Simulation summary

Q: What does PBEsol give for N-doped Σ5 (310)[001] symmetric tilt grain boundary of bcc Mo (1 solute atom per 0.78 nm²) (remark: the same calculation in r2SCAN missed its lab check)?
A: The segregation energy from interstitial solution in bulk molybdenum to the energetically most favourable site (negative if bound) is -1.90 eV.